Simulation summary

Within RPBE//r²SCAN+rVV10, the reaction O-SnI3* + H2O → O-SnI2(OH)* + HI (co-reactant's ligand exchange; following O-H* + SnI4 → O-SnI3* + HI; the grafted Sn is bonded to two O of the surface; one surface proton has also moved) on OH-covered wurtzite ZnO(0001) with 5.6 bridging OH groups per nm² (in-plane supercell area 1.08 nm²) (remark: not checked against measurements; other bonds change too; the polar slab has an unscreened field) is found to have a net reaction energy including product desorption, from separated reactants to separated products of 1.21 eV, an E<sub>rxn</sub> with the gaseous product still adsorbed, relative to the separated reactants of 1.25 eV and an E<sub>des</sub> (product) of -0.04 eV.
IrO<sub>2</sub>(a) → IrO(a) + O(a) on the Ir(100) facet was studied in rev-vdW-DF2 (remark: this method puts whole depositions too far uphill), where its ΔE of reaction with adsorbates at infinite separation equals -0.74 eV.
the reaction SiH(CH3)2* → Si(CH3)2* + H* on Pt(111) was studied in optB88-vdW//rev-vdW-DF2 (remark: not checked against measurements), where its ΔE of reaction with adsorbates at infinite separation equals -0.96 eV.
Within rev-vdW-DF2//r²SCAN+rVV10, the reaction O-Hf(OiPr)3* → O-HfH(OiPr)2* + Me2C=O (β-hydride elimination; following O-H* + Hf(OiPr)4 → O-Hf(OiPr)3* + iPrOH; the grafted Hf is bonded to one O and one OH of the surface) on low-cristobalite SiO<sub>2</sub>(101) carrying 4.9 single (Q³) SiOH groups per 100 Å² (A<sub>cell</sub> = 1.63 nm²) (remark: not checked against measurements) is found to have a ΔE<sub>rxn</sub> (to separated products) of 2.59 eV, a ΔE to the adsorbed products (before desorption) of 1.62 eV and an energy cost of releasing the product molecule from the surface into the gas phase of 0.97 eV.
Within PBE0-D3(BJ) on r²SCAN+rVV10 geometries, the reaction Si-O + NH3 → Si-NH2 + H-O of one molecule with one Si-O bond in a-Zn<sub>2</sub>SiO<sub>4</sub> (one site chosen for a low-lying TS, bond length 1.63 Å, attacked Si neighbors: 4 O, leaving O neighbors: 1 Si + 2 Zn, angles to the bond: 112°, 141°) (remark: the same calculation in r2SCAN+rVV10 missed its lab check on reaction energies; a learned potential made the glass; other bonds change too; the search is unsure in glasses with a metal; the attacked bond doesn't fully break; includes a lasting rearrangement of the glass) is found to have a ΔE<sub>rxn</sub> (vs. free molecule + empty glass, negative = favourable) of 0.19 eV.
the SiH<sub>2</sub>Cl<sub>2</sub>* → SiHCl<sub>2</sub>* + H* step on a NiSi(111) slab with Ni/Si termination and 1.3 iPr-amd per nm² already adsorbed (1.54 nm² cell, iPr-amd: N,N'-diisopropylacetamidinate) was studied in r²SCAN+rVV10//rev-vdW-DF2 (remark: not checked against measurements), where its ΔE of reaction with adsorbates at infinite separation equals -1.30 eV.
the dissociation of adsorbed Al(N(CH<sub>3</sub>)<sub>3</sub>) into adsorbed Al and adsorbed N(CH<sub>3</sub>)<sub>3</sub> on the Al-terminated NiAl(100) surface was studied in rev-vdW-DF2 (remark: this method puts whole depositions too far uphill), where its ΔE of reaction with adsorbates at infinite separation equals 0.01 eV.
the reaction SiClI2* → SiClI* + I* on Co/Si-terminated CoSi2(110) was studied in optB88-vdW//rev-vdW-DF2 (remark: not checked against measurements), where its ΔE of reaction with adsorbates at infinite separation equals -0.19 eV.
Within r²SCAN+rVV10//rev-vdW-DF2, the reaction CH<sub>2</sub>CH* → CH<sub>2</sub>C* + H* on Al-terminated D023-ZrAl<sub>3</sub>(110) (remark: not checked against measurements) is found to have a ΔE of reaction with adsorbates at infinite separation of 0.15 eV.
the dissociation of adsorbed Hf(NH)F<sub>2</sub> into adsorbed Hf(NH)F and F on the Hf/N-terminated HfN(100) surface was studied in RPBE//rev-vdW-DF2 (remark: this method puts whole depositions too far uphill), where its ΔE of reaction with adsorbates at infinite separation equals 0.13 eV.
the reaction N2H4* → 2 NH2* on Mo(321) precovered with 1.8 acac per nm² (1.67 nm² cell, acac: acetylacetonate) was studied in RPBE//rev-vdW-DF2 (remark: not checked against measurements; the layer has a lower arrangement that the search missed), where its ΔE of reaction with adsorbates at infinite separation equals -3.38 eV.
the reaction AlH(iPr-amd)* → Al(iPr-amd)* + H* on Al/Cu-terminated η2-CuAl(001) (axes b < c < a) (iPr-amd: N,N'-diisopropylacetamidinate) was studied in optB88-vdW//rev-vdW-DF2 (remark: this method puts whole depositions too far uphill), where its ΔE of reaction with adsorbates at infinite separation equals 0.76 eV.